With r2SCAN meta-GGA, we obtain for cubic CsPbCl3 [Pm-3m] (+1% biaxial strain in the (001) plane, other dimensions held) a mean NN distance of 3.084 angstrom, a d_min(Cl–first shell) of 2.833 angstrom and a first-shell Cl bond distance (max.) of 2.862 angstrom.
With r2SCAN meta-GGA, we obtain for Ba4Zr3Se10 [I4/mmm] (on the lattice of Ba4Zr3S10) a mean NN distance of 2.701 angstrom and an average first-shell bond length around the Se site of 2.542 angstrom.
Calculations on monoclinic Cs2Se5 [C2/m] (on the lattice of Cs2Te5) with r2SCAN meta-GGA yield a mean NN distance of 2.818 angstrom and an average first-shell bond length around the Se site of 2.923 angstrom.
Calculations on InB3NP3 [Pm] (on the lattice of GaB3NP3) with r2SCAN meta-GGA yield a mean NN distance of 1.839 angstrom and an average first-shell bond length around the In site of 2.042 angstrom.
With r2SCAN+D3(BJ), we obtain for hexagonal Sb2Te (+3% shear strain between [11-20] and [1-100]) a mean NN distance of 2.964 angstrom, a d_min(Te–first shell) of 2.985 angstrom and a first-shell Te bond distance (max.) of 3.175 angstrom.
With HSE06 hybrid DFT, we obtain for ilmenite CdSnO3 [R-3] (+2% uniaxial strain along [11-20], other dimensions held) a mean NN distance of 2.093 angstrom, a d_min(Cd–first shell) of 2.234 angstrom and a first-shell Cd bond distance (max.) of 2.522 angstrom.
With r2SCAN meta-GGA, we obtain for tetragonal Pd2Co3Pt2Ni [I-4m2] (+1.5% biaxial strain in the (100) plane, other dimensions held) a mean NN distance of 2.649 angstrom, a d_min(Ni–first shell) of 2.640 angstrom and a first-shell Ni bond distance (max.) of 2.715 angstrom.
With r2SCAN meta-GGA, we obtain for tetragonal VCr2Mn3 [P4/mmm] (+2.25% shear strain between [001] and [110]) a mean NN distance of 2.405 angstrom, a d_min(Mn–first shell) of 2.400 angstrom and a first-shell Mn bond distance (max.) of 2.482 angstrom.
With r2SCAN meta-GGA, we obtain for tetragonal Pb3SnSe4 [I-42m] (on the lattice of Cd3SnSe4) a mean NN distance of 2.654 angstrom and a mean distance between the lead site and the 4 closest atoms of 2.773 angstrom.
Calculations on rhombohedral Ba2IrAu [R3m] (+2.4% biaxial strain in the (0001) plane, other dimensions held) with r2SCAN meta-GGA yield a mean NN distance of 3.038 angstrom, a d_min(Au–first shell) of 2.717 angstrom and a first-shell Au bond distance (max.) of 2.717 angstrom.
Calculations on BaGaBO4 [Pnma] (on the lattice of PbGaBO4) with r2SCAN meta-GGA yield a mean NN distance of 1.666 angstrom and a mean distance between the barium site and the 4 closest atoms of 2.609 angstrom.
Calculations on trigonal Nb2Ti3V4 [P-3m1] (+2% biaxial strain in the (0001) plane, other dimensions held) with r2SCAN meta-GGA yield a mean NN distance of 2.361 angstrom, a d_min(V–first shell) of 2.133 angstrom and a first-shell V bond distance (max.) of 2.880 angstrom.
Calculations on tetragonal In2SnS [I-42d] (+4.5% biaxial strain in the (001) plane, other dimensions held) with r2SCAN meta-GGA yield a mean NN distance of 2.778 angstrom, a d_min(Sn–first shell) of 2.860 angstrom and a first-shell Sn bond distance (max.) of 2.860 angstrom.
With HSE06 hybrid DFT, we obtain for Wadsley–Roth Nb12WO33 (+1% biaxial strain in the (100) plane, other dimensions held) a mean NN distance of 1.848 angstrom, a d_min(Nb–first shell) of 1.777 angstrom and a first-shell Nb bond distance (max.) of 2.302 angstrom.
With r2SCAN meta-GGA, we obtain for rhombohedral LaPdCuLi [R3m] (+2.4% shear strain between [11-20] and [1-100]) a mean NN distance of 2.654 angstrom, a d_min(Li–first shell) of 2.542 angstrom and a first-shell Li bond distance (max.) of 2.593 angstrom.
With GGA-PBEsol, we obtain for monoclinic SrMg5Ge2O [Cm] (on the lattice of SrMg5Sn2O) a mean NN distance of 2.401 angstrom and an average first-shell bond length around the Ge site of 3.286 angstrom.